α-cristobalite SiO2(101) with 4.9 single silanols per nm², band of the rock of CH2 bonded to C and O (mixed with the O-C stretch of CH2 bonded to C and O; the 2nd highest in wavenumber of 3 such; one mode per cell) at the reacting site after the step O-HfCl3* + glycol → O-HfCl2(OCH2CH2OH)* + HCl (earlier: HfCl4 binds at O-H and loses Cl as HCl), 1.6 nm² cell by rev-vdW-DF2 (remark: not checked against measurements; the product may have lower forms) => infrared intensity (per cell, field normal to the surface) 0.0 km/mol